Calculated properties

| formula | symmetry | theory | average volume per atom [Å^3/atom] |
|---|---|---|---|
| cadmium copper oxide CdCu3O4 | R-3m, rhombohedral | DFT-r2SCAN | 10.2 |